La₄BaTe₅ (C2/m) by r2SCAN+rVV10 -> formation energy -1.87 eV per atom
Zn₂Ni (P4/mmm) by DFT (r2SCAN) -> formation energy -0.18 eV per atom
PuLaKCl₆ (P3̄1c) by r2SCAN+U -> formation energy -2.46 eV per atom
Ni₁₁Ge₂Se₄ (P4mm) by r2SCAN+rVV10 -> formation energy -0.29 eV per atom
Sn₂LaLi (Cmcm) by DFT (r2SCAN) -> formation energy -0.71 eV per atom
CaY5Rh6 (Immm) by DFT (r2SCAN) -> formation energy -0.80 eV per atom
IrMgNd₄ (F4̄3m) by DFT (r2SCAN) -> formation energy -0.41 eV per atom
GaZn₂Rh₃ (P3̄m1) by DFT (r2SCAN) -> formation energy -0.60 eV per atom
Rb2Se2 (P-62m) by r2SCAN+rVV10 -> formation energy -1.10 eV per atom
AuPtY₂ (Amm2) by DFT (r2SCAN) -> formation energy -1.15 eV per atom
Rh₂TaHf₃ (P4/mmm) by DFT (r2SCAN) -> formation energy -0.61 eV per atom
Ga₈Pt₃Ca₃ (Immm) by DFT (r2SCAN) -> formation energy -0.72 eV per atom
Fe6OF11 (Amm2) by r2SCAN+U -> formation energy -2.45 eV per atom
PdNiSc₂Sb₂ (Pm) by DFT (r2SCAN) -> formation energy -1.05 eV per atom
PuPbBa₂O₆ (Fm3̄m) by DFT (r2SCAN) -> formation energy -2.61 eV per atom
PdAg2Au4 (Cmmm) by DFT (r2SCAN) -> formation energy -0.03 eV per atom
Y2Cu3In (Fmmm) by DFT (r2SCAN) -> formation energy -0.28 eV per atom
AlPt₂O₆ (Pnnm) by DFT (r2SCAN) -> formation energy -1.28 eV per atom
In₂MnNaCl₅ (Cmc2₁) by r2SCAN+U+rVV10 -> formation energy -1.39 eV per atom
Ga₃NiLa₄ (Pmm2) by DFT (r2SCAN) -> formation energy -0.56 eV per atom
Ru₃NiAs₆P₂ (P2/m) by DFT (r2SCAN) -> formation energy -0.43 eV per atom
In₃PtY₁₀ (P6₃/mmc) by DFT (r2SCAN) -> formation energy -0.54 eV per atom
AuMn₂Ti₃ (P4/mmm) by DFT (r2SCAN) -> formation energy -0.24 eV per atom
Cu₄PtCa₂Ge₃ (P4̄m2) by DFT (r2SCAN) -> formation energy -0.40 eV per atom